At the HSE06 hybrid DFT level, Sr3Al2As3P in C2 (-2.4% uniaxial strain along [100]) shows a lattice constant a of 13.17 Å, a lattice constant b of 10.43 Å, a lattice constant c of 6.856 Å, a density of 4.041 g/cm³, a mean distance to the nearest neighbour of 2.637 Å and a shortest distance from As to its first shell of neighbours of 2.465 Å. According to r2SCAN+D3(BJ)-ATM, BaCaLaNbO6 in I-4, no. 82 (remark: doubtful: the cell and its end members may not have kept one structure) has an energy of mixing from Ba2LaNbO6 and Ca2LaNbO6 in the I4/m structure of -9.470 meV/atom. At the DFT-LDA level, Ga3AlAs2Sb2 in P3m1, no. 156 shows a volume of 25.0 Å³/atom. At the r2SCANh level, Al3P2Sb in P-4m2 shows a calculated band gap of 1.39 eV.